Crystal & Symmetry & Case & Method & Remark & Result \\
\hline
CdPbSSe & R3m & - & HSE06@PBE & - & calculated band-gap energy 1.2 eV \\
SnZrS2Se2 & P3m1 & Nb on the Sn site, 1 in 4 & PBE+D3(BJ) & - & lattice parameter a 3.714 Å; c-axis lattice parameter 11.74 Å; mean dopant–neighbour distance over the 6 closest atoms 2.553 Å; change in average atomic volume -0.250 % \\
L12 Ni3Fe(111) & Pm-3m & 4.0 Å film & SevenNet-l3i5 (machine-learned potential) & - & specific surface energy 1.7 J/m2 \\
CuP2 & P21/c & neutral Cu vacancy, 24-atom cell, P-rich & GGA-PBEsol & - & formation energy 0.5 eV \\
SnGe2SeTe2 & P3m1 & (11-20) surface, 6.4 Å film & HSE & doubtful: the cell's symmetry or starting geometry may have kept it from a lower structure & calculated band-gap energy 1.0 eV \\
AlIn2NP2 & P3m1 & neutral Al vacancy, 24-atom cell, from the pure elements & SevenNet-l3i5 (machine-learned potential) & - & formation energy 2.1 eV \\
Zn2HgSeTe2(11-20) & P3m1 & 8.6 Å film & PW91 & - & ionization energy 5.2 eV \\
CuAlTe2 & I-42d & (110) surface, 6.4 Å film & GGA-PBEsol & - & ionization energy 5.1 eV \\
BN & - & Ge on the B site in a sheet, 1 in 16 & GGA-PBE & doubtful & ionization energy 5.1 eV \\
Co5NaO3F5 & Cm & - & GGA-PBE & not the ground state & lattice parameter a 10.59 Å; unit-cell edge length b 5.994 Å; c-axis lattice parameter 6.237 Å \\
Sn2SSeTe2 & P3m1 & I on the Te site (site 2 of 2), 1 in 8 & r²SCAN+rVV10 & - & DOS within ~0.4 eV of EF 0.285 states/eV per atom \\
CoRhFe2(110) & Fm-3m & 6.1 Å film & GGA-PBEsol & - & magnetic moment 2.2 μ_B/atom \\
NbTi2N3(001) & I4/mmm & 6.4 Å film & PET-OMAD-S (machine-learned potential) & - & specific surface energy 1.3 J/m2 \\
Nb2CN & R-3m & Sb on the Nb site, 1 in 14 & LDA & - & lattice parameter a 3.127 Å; c-axis lattice parameter 15.37 Å; mean dopant–neighbour distance over the 6 closest atoms 2.231 Å; change in average atomic volume 1.761 % \\
SrLaGaO4 & I4mm & (100) surface, 7.7 Å film & LAK & - & electron affinity (EA) 1.5 eV \\
Bi2Sb2Se3Te3(010) & Cm & 8.4 Å film & GGA-PBE & - & ionization energy 5.2 eV \\